Calculated properties

Q: What does r²SCAN + spin-orbit coupling give for negative charge carriers (e⁻) in CuS4SrTa (P21/m)?
A: The Seebeck coefficient at 600 K and a carrier concentration of 1e+18 cm⁻³ is -762 μV K⁻¹, the Seebeck coefficient at 600 K and a carrier concentration of 1e+19 cm⁻³ is -564 μV K⁻¹, the Seebeck coefficient at 600 K and a carrier concentration of 1e+20 cm⁻³ is -366 μV K⁻¹ and the Seebeck coefficient at 600 K and a carrier concentration of 1e+21 cm⁻³ is -169 μV K⁻¹.

Task: estimate the HSE06 + spin-orbit coupling result for electrons in cubic Y2O3 (Ia-3).
Answer: Seebeck coefficient at 600 K and a carrier concentration of 1e+18 cm⁻³ -502 μV K⁻¹, Seebeck coefficient at 600 K and a carrier concentration of 1e+19 cm⁻³ -306 μV K⁻¹, Seebeck coefficient at 600 K and a carrier concentration of 1e+20 cm⁻³ -131 μV K⁻¹ and Seebeck coefficient at 600 K and a carrier concentration of 1e+21 cm⁻³ -28 μV K⁻¹

Task: estimate the HSE06 + spin-orbit coupling result for holes in AgIn3Sb2Te2 (P-4m2).
Answer: Seebeck coefficient at 600 K and a carrier concentration of 1e+18 cm⁻³ 159 μV K⁻¹, Seebeck coefficient at 600 K and a carrier concentration of 1e+19 cm⁻³ 314 μV K⁻¹, Seebeck coefficient at 600 K and a carrier concentration of 1e+20 cm⁻³ 148 μV K⁻¹ and Seebeck coefficient at 600 K and a carrier concentration of 1e+21 cm⁻³ 46 μV K⁻¹

Task: estimate the HSE06 + spin-orbit coupling result for negative charge carriers (e⁻) in cubic potassium zinc trifluoride.
Answer: Seebeck coefficient at 600 K and a carrier concentration of 1e+18 cm⁻³ -483 μV K⁻¹, Seebeck coefficient at 600 K and a carrier concentration of 1e+19 cm⁻³ -288 μV K⁻¹ and Seebeck coefficient at 600 K and a carrier concentration of 1e+20 cm⁻³ -116 μV K⁻¹